Calculated properties

r2SCAN predicts that Ca5Y2S8 in Immm has a theoretical density of 2.90 g/cm³, a ΔE vs. competing phases of 14 meV atom⁻¹ and a cohesive energy E$_{c}$ of 5.25 eV/atom.